Computed values

| compound | symmetry | functional | density [g cm⁻³] | energy above the convex hull of competing phases [meV per atom] | cohesive energy (E_coh) [eV per atom] |
|---|---|---|---|---|---|
| ThVO4F | P21/c | r²SCAN | 6.03 | 10 | 6.70 |